First-principles data

a-InGaZnO (In:Ga:Zn = 2:1:1), 18 Zn atoms, defect-free, melt-quenched sample 4
functional: r2SCAN with semicore states
remark: such values missed their lab check; a learned potential made the glass
average magnitude of the ⁶⁷Zn quadrupole coupling constant C_Q over all Zn atoms: 21.3 MHz
site-averaged magnitude of the ⁶⁷Zn NMR quadrupolar coupling C_Q (12 sites with 4 O in the first coordination shell): 22.1 MHz
site-averaged magnitude of the ⁶⁷Zn NMR quadrupolar coupling C_Q (6 sites with 5 O in the first coordination shell): 19.7 MHz

amorphous In-Ga-Zn oxide (In:Ga:Zn = 3:1:2), 24 Zn atoms, defect-free, quenched sample 3
functional: LAK on r2SCAN geometries
remark: such values missed their lab check; a learned potential made the glass
average magnitude of the ⁶⁷Zn quadrupole coupling constant C_Q over all Zn atoms: 24.4 MHz
site-averaged magnitude of the ⁶⁷Zn NMR quadrupolar coupling C_Q (18 sites with 4 O in the first coordination shell): 24.5 MHz
site-averaged magnitude of the ⁶⁷Zn NMR quadrupolar coupling C_Q (5 sites with 5 O in the first coordination shell): 19.6 MHz

amorphous In-Ga-Zn oxide (In:Ga:Zn = 5:1:6), 36 Zn atoms, defect-free, quenched sample 3
functional: r2SCAN with semicore states
remark: such values missed their lab check; a learned potential made the glass
average magnitude of the ⁶⁷Zn quadrupole coupling constant C_Q over all Zn atoms: 21.3 MHz
site-averaged magnitude of the ⁶⁷Zn NMR quadrupolar coupling C_Q (29 sites with 4 O in the first coordination shell): 21.0 MHz
site-averaged magnitude of the ⁶⁷Zn NMR quadrupolar coupling C_Q (7 sites with 5 O in the first coordination shell): 22.4 MHz

a-InGaZnO (In:Ga:Zn = 1:1:2), 36 Zn atoms, defect-free, melt-quenched sample 2
functional: r2SCAN
remark: such values missed their lab check; a learned potential made the glass
average magnitude of the ⁶⁷Zn quadrupole coupling constant C_Q over all Zn atoms: 23.6 MHz
site-averaged magnitude of the ⁶⁷Zn NMR quadrupolar coupling C_Q (29 sites with 4 O in the first coordination shell): 23.5 MHz
site-averaged magnitude of the ⁶⁷Zn NMR quadrupolar coupling C_Q (5 sites with 5 O in the first coordination shell): 17.1 MHz

amorphous In-Ga-Zn oxide (In:Ga:Zn = 4:1:1), 12 Zn atoms, defect-free, quenched sample 4
functional: r2SCAN with semicore states
remark: such values missed their lab check; a learned potential made the glass
average magnitude of the ⁶⁷Zn quadrupole coupling constant C_Q over all Zn atoms: 22.7 MHz
site-averaged magnitude of the ⁶⁷Zn NMR quadrupolar coupling C_Q (6 sites with 4 O in the first coordination shell): 24.8 MHz
site-averaged magnitude of the ⁶⁷Zn NMR quadrupolar coupling C_Q (6 sites with 5 O in the first coordination shell): 20.6 MHz

low-density non-crystalline InGaZnO4 (mass density 5.24 g/cm³), 24 Zn atoms, defect-free, melt-quenched sample 8
functional: r2SCAN with semicore states
remark: such values missed their lab check; a learned potential made the glass
average magnitude of the ⁶⁷Zn quadrupole coupling constant C_Q over all Zn atoms: 27.1 MHz
site-averaged magnitude of the ⁶⁷Zn NMR quadrupolar coupling C_Q (22 sites with 4 O in the first coordination shell): 24.5 MHz

a-InGaZnO (In:Ga:Zn = 2:2:1), 14 Zn atoms, defect-free, melt-quenched sample 1
functional: LAK on r2SCAN geometries
remark: such values missed their lab check; a learned potential made the glass
average magnitude of the ⁶⁷Zn quadrupole coupling constant C_Q over all Zn atoms: 21.2 MHz
site-averaged magnitude of the ⁶⁷Zn NMR quadrupolar coupling C_Q (11 sites with 4 O in the first coordination shell): 23.5 MHz
site-averaged magnitude of the ⁶⁷Zn NMR quadrupolar coupling C_Q (3 sites with 5 O in the first coordination shell): 12.9 MHz

amorphous In-Ga-Zn oxide (In:Ga:Zn = 4:2:3), 24 Zn atoms, defect-free, quenched sample 6
functional: r2SCAN
remark: such values missed their lab check; a learned potential made the glass
average magnitude of the ⁶⁷Zn quadrupole coupling constant C_Q over all Zn atoms: 22.8 MHz
site-averaged magnitude of the ⁶⁷Zn NMR quadrupolar coupling C_Q (18 sites with 4 O in the first coordination shell): 23.4 MHz
site-averaged magnitude of the ⁶⁷Zn NMR quadrupolar coupling C_Q (6 sites with 5 O in the first coordination shell): 20.8 MHz

a-InGaZnO (In:Ga:Zn = 1:2:1), 18 Zn atoms, defect-free, melt-quenched sample 1
functional: r2SCAN
remark: such values missed their lab check; a learned potential made the glass
average magnitude of the ⁶⁷Zn quadrupole coupling constant C_Q over all Zn atoms: 25.1 MHz
site-averaged magnitude of the ⁶⁷Zn NMR quadrupolar coupling C_Q (12 sites with 4 O in the first coordination shell): 25.9 MHz
site-averaged magnitude of the ⁶⁷Zn NMR quadrupolar coupling C_Q (6 sites with 5 O in the first coordination shell): 23.5 MHz

a-InGaZnO (In:Ga:Zn = 1:3:2), 24 Zn atoms, defect-free, melt-quenched sample 7
functional: r2SCAN with semicore states
remark: such values missed their lab check; a learned potential made the glass
average magnitude of the ⁶⁷Zn quadrupole coupling constant C_Q over all Zn atoms: 24.4 MHz
site-averaged magnitude of the ⁶⁷Zn NMR quadrupolar coupling C_Q (21 sites with 4 O in the first coordination shell): 25.4 MHz
site-averaged magnitude of the ⁶⁷Zn NMR quadrupolar coupling C_Q (3 sites with 5 O in the first coordination shell): 17.4 MHz

a-In-Zn-O (cation ratio In:Zn = 1:2), 48 Zn atoms, defect-free, melt-quenched sample 1
functional: r2SCAN with semicore states
remark: such values missed their lab check; a learned potential made the glass
average magnitude of the ⁶⁷Zn quadrupole coupling constant C_Q over all Zn atoms: 20.8 MHz
site-averaged magnitude of the ⁶⁷Zn NMR quadrupolar coupling C_Q (39 sites with 4 O in the first coordination shell): 20.6 MHz
site-averaged magnitude of the ⁶⁷Zn NMR quadrupolar coupling C_Q (8 sites with 5 O in the first coordination shell): 17.1 MHz

a-InGaZnO (In:Ga:Zn = 2:1:2), 28 Zn atoms, defect-free, melt-quenched sample 2
functional: HSE06 on r2SCAN geometries
remark: such values missed their lab check; a learned potential made the glass
average magnitude of the ⁶⁷Zn quadrupole coupling constant C_Q over all Zn atoms: 22.2 MHz
site-averaged magnitude of the ⁶⁷Zn NMR quadrupolar coupling C_Q (22 sites with 4 O in the first coordination shell): 23.7 MHz
site-averaged magnitude of the ⁶⁷Zn NMR quadrupolar coupling C_Q (6 sites with 5 O in the first coordination shell): 16.5 MHz